Simulation summary

| Crystal | System | Method | Remark | Ru 3d5/2 core-level binding energy relative to EF (calibrated against one experimental peak) [eV] | Binding energy offset of the ruthenium 3d5/2 photoemission peak from the substrate's own peak [eV] | Ru 3d5/2 initial-state shift vs. the substrate line [eV] | Final-state term of ΔEB(Ru 3d5/2) relative to the substrate peak [eV] |
|---|---|---|---|---|---|---|---|
| bare Ru(0001) | surface Ru atom (bonded to 9 Ru, and to Cl of the adsorbate; level with the adsorbate-free surface's top heavy atom; one of 9 alike) beside the adsorbed product of the step MoCl5 → MoCl4* + Cl*, coverage 0.99 per nm² | r2SCAN ΔSCF on r2SCAN+rVV10 geometries | its lab check passed, but had no case like this; the product may have lower forms | 279.72 | -0.27 | -0.23 | -0.04 |